DFT results

Task: estimate the HSEsol result for CaO2 (calcium dioxide) in Immm (P = 5 GPa).
Answer: calculated smallest direct gap 4.526 eV

Q: What does PBE0-1/3 give for AlBP2 in P3m1 (+1.5% [1-100] uniaxial strain, lateral dimensions fixed)?
A: The calculated smallest direct gap is 3.171 eV.